formula & space group & functional & shear modulus μ [GPa] & Young modulus [GPa] \\
\hline
Ni$_{6}$Al$_{2}$O$_{9}$ & P-31m & r2SCAN+U & 111 & 280 \\